Calculated properties

[r²SCAN+rVV10//rev-vdW-DF2] solid Fe(C9H15O2)3 (C9H15O2 has SMILES CCCCC(C(C)=O)=C(C)[O-]), molecular crystal, P-1 symmetry, primitive-cell Z = 2, hypothetical structure with the Co analogue as template (remark: the same calculation in rev-vdW-DF2 missed its lab check on differences between like compounds): static sublimation energy (no vibrations) = 203.0 kJ/mol, sublimation enthalpy at 298 K (estimated as the static energy minus 2RT) = 198.1 kJ/mol
[r²SCAN+rVV10//rev-vdW-DF2] sublimation 1/2 Al2(CH2SiMe3)4(OiPr)2(s) → AlC11H29OSi2(g) (CH2SiMe3 has SMILES C[Si](C)(C)[CH2-]), molecular crystal, P-1 symmetry, primitive-cell Z = 2, hypothetical structure with the In analogue as template (remark: the same calculation in rev-vdW-DF2 missed its lab check on differences between like compounds): static sublimation energy (no vibrations) = 204.3 kJ/mol, sublimation enthalpy at 298 K (estimated as the static energy minus 2RT) = 199.4 kJ/mol
[rev-vdW-DF2] solid Fe(C8H7)(C5H5) (C8H7 has SMILES CC#Cc1ccc[cH-]1), molecular crystal, space group P-1, Z = 4 in the primitive cell (remark: this method missed its lab check on differences between like compounds; this functional's sublimation energies depend on the pseudopotentials): static sublimation energy (no vibrations) = 101.3 kJ/mol, sublimation enthalpy at 298 K = 95.3 kJ/mol, energy to separate the crystal into unrelaxed molecules = 103.2 kJ/mol, energy change of a free molecule on relaxing from its shape in the crystal = -2.0 kJ/mol
[r²SCAN-D4//rev-vdW-DF2] solid Al(C5Me5)2H, molecular solid, SG Pbca, 8 f.u./cell (remark: the same calculation in rev-vdW-DF2 missed its lab check on differences between like compounds): static sublimation energy (no vibrations) = 101.1 kJ/mol, sublimation enthalpy at 298 K (estimated as the static energy minus 2RT) = 96.2 kJ/mol, D4 dispersion part of the static sublimation energy = 71.4 kJ/mol
[rev-vdW-DF2] solid MoSn(tBu)2(C5H5)(Me)(CO)3, molecular crystal, space group C2/c, Z = 4 in the primitive cell (remark: this method missed its lab check on differences between like compounds; this functional's sublimation energies depend on the pseudopotentials): static sublimation energy (no vibrations) = 123.5 kJ/mol, sublimation enthalpy at 298 K (estimated as the static energy minus 2RT) = 118.5 kJ/mol, energy to separate the crystal into unrelaxed molecules = 125.9 kJ/mol, energy change of a free molecule on relaxing from its shape in the crystal = -2.4 kJ/mol
[r²SCAN+rVV10//rev-vdW-DF2] solid Os(C20H28) (C20H28 has SMILES CC(C)(C)C([c-]1cccc1)C([c-]1cccc1)C(C)(C)C), molecular crystal, space group Pbca, 8 formula units per primitive cell, hypothetical packing copied from the Ru analogue (remark: the same calculation in rev-vdW-DF2 missed its lab check on differences between like compounds): static sublimation energy (no vibrations) = 137.3 kJ/mol, sublimation enthalpy at 298 K (estimated as the static energy minus 2RT) = 132.3 kJ/mol
[rev-vdW-DF2] solid Os(C10H14)(acac)2 (C10H14 has SMILES CC1=CCC2C=CCC1C2), molecular crystal, space group P21/c, 4 formula units per primitive cell, hypothetical packing copied from the Ru analogue (remark: this method missed its lab check on differences between like compounds; this functional's sublimation energies depend on the pseudopotentials): static sublimation energy (no vibrations) = 133.7 kJ/mol, sublimation enthalpy at 298 K (estimated as the static energy minus 2RT) = 128.8 kJ/mol, energy to separate the crystal into unrelaxed molecules = 137.9 kJ/mol, energy change of a free molecule on relaxing from its shape in the crystal = -4.1 kJ/mol
[PBE0-D4//rev-vdW-DF2] solid C15H39N4SbSi3 (SMILES C[Si](C)(C)[N]1CCN2CC[N]([Si](C)(C)C)[Sb]1[N]([Si](C)(C)C)CC2), molecular crystal, space group R-3, Z = 2 in the primitive cell (remark: the same calculation in rev-vdW-DF2 missed its lab check on differences between like compounds): static sublimation energy (no vibrations) = 118.9 kJ/mol, sublimation enthalpy at 298 K = 115.1 kJ/mol, D4 dispersion part of the static sublimation energy = 141.8 kJ/mol
[r²SCAN+rVV10//rev-vdW-DF2] sublimation 1/2 Ga2(C5H4N)2(Me)4(s) → GaC7H10N(g) (C5H4N has SMILES [c-]1ccccn1), C2/c molecular crystal, primitive cell of 4 formula units, disorder represented by an ordered model (remark: the same calculation in rev-vdW-DF2 missed its lab check on differences between like compounds): static sublimation energy (no vibrations) = 176.8 kJ/mol, sublimation enthalpy at 298 K = 168.6 kJ/mol
[r²SCAN-D4//rev-vdW-DF2] solid Hf(hmds)2(NMe2)Cl, molecular crystal, P21/c symmetry, primitive-cell Z = 8, hypothetical structure with the Zr analogue as template (remark: the same calculation in rev-vdW-DF2 missed its lab check on differences between like compounds): static sublimation energy (no vibrations) = 113.8 kJ/mol, sublimation enthalpy at 298 K (estimated as the static energy minus 2RT) = 108.9 kJ/mol, D4 dispersion part of the static sublimation energy = 83.6 kJ/mol
[r²SCAN-D4//rev-vdW-DF2] sublimation Pb2(hmds)2(OiPr)2(s) → Pb2(hmds)2(OiPr)2(g), molecular crystal, sp. gr. P-1, Z(primitive) = 1 (remark: the same calculation in rev-vdW-DF2 missed its lab check on differences between like compounds): static sublimation energy (no vibrations) = 134.3 kJ/mol, sublimation enthalpy at 298 K = 132.0 kJ/mol, D4 dispersion part of the static sublimation energy = 101.0 kJ/mol
[r²SCAN-D4//rev-vdW-DF2] solid Cr(C12H18)(CO)3 (C12H18 has SMILES Cc1c(C)c(C)c(C)c(C)c1C), molecular solid, SG Pbca, 8 f.u./cell (remark: the same calculation in rev-vdW-DF2 missed its lab check on differences between like compounds): static sublimation energy (no vibrations) = 116.7 kJ/mol, sublimation enthalpy at 298 K = 111.9 kJ/mol, D4 dispersion part of the static sublimation energy = 66.3 kJ/mol
[PBE0-D4//rev-vdW-DF2] solid Ti(C15H39N4Si3)(NHtBu) (C15H39N4Si3 has SMILES C[Si](C)(C)[N-]CCN(CC[N-][Si](C)(C)C)CC[N-][Si](C)(C)C), molecular crystal, space group Cc, 2 formula units per primitive cell, hypothetical packing copied from the Zr analogue, an ordered model of a disordered crystal (remark: the same calculation in rev-vdW-DF2 missed its lab check on differences between like compounds): static sublimation energy (no vibrations) = 115.2 kJ/mol, sublimation enthalpy at 298 K = 112.6 kJ/mol, D4 dispersion part of the static sublimation energy = 138.9 kJ/mol
[r²SCAN-D4//rev-vdW-DF2] solid Co(C19H29Si) (C19H29Si has SMILES CC1=C(C)C(C[Si]([c-]2cccc2)(C(C)C)C(C)C)=C1C), molecular crystal, space group P21/c, 4 formula units per primitive cell (remark: the same calculation in rev-vdW-DF2 missed its lab check on differences between like compounds): static sublimation energy (no vibrations) = 105.0 kJ/mol, sublimation enthalpy at 298 K (estimated as the static energy minus 2RT) = 100.0 kJ/mol, D4 dispersion part of the static sublimation energy = 73.7 kJ/mol
[r²SCAN+rVV10//rev-vdW-DF2] transfer of HgI₂ from the crystal to the gas phase, layered crystal, I41/amd, 8 formula units in the primitive cell (remark: the same calculation in rev-vdW-DF2 missed its lab check on differences between like compounds): static sublimation energy (no vibrations) = 87.3 kJ/mol, sublimation enthalpy at 298 K = 83.6 kJ/mol
[PBE0-D4//rev-vdW-DF2] sublimation Cu3(C4H2F3N2)3(s) → Cu3(C4H2F3N2)3(g) (C4H2F3N2 has SMILES FC(F)(F)c1cc[n-]n1), molecular crystal, space group P21/c, Z = 8 in the primitive cell (remark: the same calculation in rev-vdW-DF2 missed its lab check on differences between like compounds): static sublimation energy (no vibrations) = 163.7 kJ/mol, sublimation enthalpy at 298 K (estimated as the static energy minus 2RT) = 158.8 kJ/mol, D4 dispersion part of the static sublimation energy = 172.6 kJ/mol